Computed values

gaseous GaF(CH3)2 by rev-vdW-DF2//r2SCAN+rVV10 (remark: only r2SCAN+rVV10 has a lab check's verdict) → dimerisation energy per dimer, negative if bound -1.49 eV
gaseous InF2(OCH3) by RPBE//r2SCAN+rVV10 (remark: only r2SCAN+rVV10 has a lab check's verdict) → dimerisation energy per dimer, negative if bound -1.66 eV
gaseous AlF(C2H5)2 by r2SCAN+rVV10 → dimerisation energy per dimer, negative if bound -2.04 eV